First-principles data

Within transition-state theory on r2SCAN+rVV10, an Nb self-adatom on Nb(100) (remark: this method missed its lab check on barriers) is found to have a rate constant k_hop(25 °C) per path, easiest direction of 0.043 s⁻¹, a rate constant k_hop(100 °C) per path, easiest direction of 28 s⁻¹, a rate constant k_hop(250 °C) per path, easiest direction of 44000 s⁻¹ and a rate constant k_hop(400 °C) per path, easiest direction of 2.6e+06 s⁻¹.